Computed values

Task: estimate the r²SCAN on r²SCAN+rVV10 geometries result for a surface Ru atom (bonded to 6 Al and 4 Ru, and to 2 Si of the adsorbate; 0.1 Å above the adsorbate-free surface's top heavy atom) beside reacted Si2Cl6 (split into Cl3Si2 (on Ru) and 3 × Cl (on Al and Ru)) on clean RuAl(110) slab (at a coverage of 1.00/nm²) (remark: other products may be lower).
Answer: Bader charge of Ru (ground state) -2.20 e and Bader charge of Ru (with the core hole, counting its charge) -2.01 e

Q: What does r²SCAN on r²SCAN+rVV10 geometries give for a surface Ru atom (bonded to 9 Ru, and to Cl of the adsorbate; 1.2 Å below the adsorbate-free surface's top heavy atom) beside intact adsorbed SiMe2Cl2 on 0.25 ML O(hcp)/Ru(0001)-(2×2) (at a coverage of 0.99/nm²) (remark: at best metastable, as a reacted form is lower)?
A: The Bader charge of Ru (ground state) is 0.07 e and the Bader charge of Ru (with the core hole, counting its charge) is -0.22 e.